Simulation summary

antipolar orthorhombic (Pbca) Hf0.5Zr0.5O2 with Er on 6.25% of the cation sites and compensating vacancies on 1.56% of the O sites (clamped to the polar phase's (111) plane at 0% biaxial strain, in its own lowest orientation, one quasi-random Hf15Zr15Er2O63 cell) was studied in HSE06 on r²SCAN+rVV10 geometries (remark: not checked against measurements), where its total energy difference with respect to the Pca2_1 ferroelectric film equals -6.9 meV per formula unit. HfO2 in the tetragonal P42/nmc structure with Ba replacing 6.25% of the cations, charge-balanced by vacancies on 3.12% of the O sites (clamped to the polar phase's (111) plane at 0% biaxial strain, in its own lowest orientation, one quasi-random Hf30Ba2O62 cell) was studied in HSE06 on r²SCAN+rVV10 geometries (remark: the same calculation in r2SCAN+rVV10 missed its lab check; the tetragonal cell is distorted, and is tetragonal only on average), where its total energy difference with respect to the Pca2_1 ferroelectric film equals -2.8 meV per formula unit.